Calculated properties

| compound | symmetry | system | theory | remark | result |
|---|---|---|---|---|---|
| the aqueous cleavage of the Si-O bond of Si(NH2)(OH)2-OSiH3 (a cluster model of silicon oxynitride) by acid hydrolysis with H3O⁺ | - | 3 further explicit waters, etchant at 1 mol/L, associative path | ωB97M-V/SMD//B3LYP-D4 | this method missed its lab check | relative electronic energy of TS3 (H transfer, separated reactants set to zero) -66.5 kJ/mol |
| entrance-channel complex of the gas-phase AlCl₃ + HBr → AlBrCl₂ + HCl protolysis | - | multiplicity = 1 | r2SCAN-D4//ωB97X-D3(BJ) | not checked against measurements | H(298 K) − ΣH(free reactants, 298 K) -34.8 kJ/mol |
| C_3≡C• dangling bond near the interface of SiO₂ on diamond(111) | - | 0.7 Å into the diamond from interface 2, total charge 0, reaction: C• + H2 → C-H + H | r2SCAN+rVV10 | one path at one site in one model; not checked against measurements | forward activation energy 0.44 eV; backward barrier 0.43 eV; reaction energy 0.01 eV |
| amorphous In2O3 | - | In atom (bonded to 4 O; 3.47 Å from the defect) at interstitial H (charge -1; as a hydroxyl; nearest metals In at 2.5 Å, In at 2.6 Å, In at 2.8 Å, In at 2.9 Å and In at 3.0 Å) | DFT (r2SCAN) | not checked against measurements; a learned potential made the glass; it may ionize in a larger cell; metals trap two of the electrons, and in HSE06 such forms are almost never as stable as charge +1; includes a lasting rearrangement of the glass; without the cell's charged background, about 0.2 eV higher per unit of positive charge; with the core hole its sign may differ | initial-state In 1s core-level shift (CLS) from the mean In binding energy in the defect-free film 0.18 eV; ΔEB(In 1s, initial state) with respect to the same site in the defect-free cell 0.12 eV |
| hexagonal GaN (P63mc) with Y substituting for 6.25% of the Ga atoms (2.7×10²¹ cm⁻³) | - | periodically doped with neutral impurities, r2SCAN cell parameters from before doping, excluding SOC | LAK on r2SCAN geometries | not checked against measurements | electron–dopant scattering potential (rms matrix element × cell volume) for states 0.61 Å⁻¹ apart and 1.21 eV from the band edge 39 eV Å³ |
| amorphous Zn₂SiO₄ with one added Ir atom | - | net charge +1, Fermi energy at midgap, cell average over ground-state sites | DD-PBE0 on r2SCAN geometries | not checked against measurements; a learned potential made the glass | insertion energy relative to an isolated Ir atom -4.70 eV |
| reaction Zr(CH3O)(MeCp)2(CH3)* → Zr(cyclo[C(CH2)CHCHCHCH])(CH3O)(MeCp)(CH3)* + H* on Si-terminated ZrSi2(021) (axes c < a < b) | - | - | rev-vdW-DF2 | this method puts whole depositions too far uphill | reaction energy at infinite separation of the adsorbed species -0.06 eV |
| titanium mononitride | #225 | added Sn atom, N-site kick-out, with the displaced N kept in the cell | DFT (r2SCAN) | - | QTAIM atomic charge q(Sn) -0.77 e; local magnetic moment on Sn 0 Bohr magnetons; relaxation volume 31.6 Å3; minimum Sn-Ti distance 2.40 Å; minimum Sn-N distance 2.82 Å |
| extra hydrogen atom in an interstitial position near the boundary between HfO₂/SiO₂ and the (001) face of Si₀.₇₅Ge₀.₂₅ strained to match silicon | - | 0.0 Å into the Si0.75Ge0.25 from interface 1, the upper (001) face of Si0.75Ge0.25 against SiO2, bonded to 1 Ge + 1 Si at charge +1, bonded to 1 Si at charge -1 | HISS | one site in one model; shallow levels aren't counted | most stable defect charge state with the Fermi energy at the valence-band maximum of Si₀.₇₅Ge₀.₂₅ 1 e; stable defect charge state at EF = EC of Si₀.₇₅Ge₀.₂₅ -1 e |
| reaction Co(tmeda)Cl* + AlH3Cl* → CoH(tmeda)Cl* + AlH2Cl* on Al/Co-terminated CoAl(110) | - | tmeda: tetramethylethylenediamine | RPBE//rev-vdW-DF2 | a lower minimum lies just before the saddle; only an estimate, as no saddle converged; the top lies below the separated reactants or products | ΔE‡ from the separately adsorbed reactants -0.10 eV |
| bare cubic TaN(100), distorted | - | Cl atom (bonded to Ta of the surface) of adsorbed atomic Cl, coverage 0.65 per nm² | PBEsol ΔSCF on r2SCAN+rVV10 geometries | not checked against measurements; the thin slab distorts; the surface is metastable, as it has a lower form; the slab is probably too thin, so it may be 0.4 eV off | Cl 2p3/2 binding energy shift relative to Cl bonded to H in gas-phase HCl (work function of the adsorbate-free surface added) -5.47 eV |
| ruthenium metal | #194 | H_i-N_i defect pair, 96-site cell, pair separation 2.42 Å, 3 common host neighbours, H with 6 and N with 6 Ru neighbours | RPBE on rescaled r2SCAN geometries | not checked against measurements | binding energy Eb (positive values indicate an attractive interaction) -0.109 eV |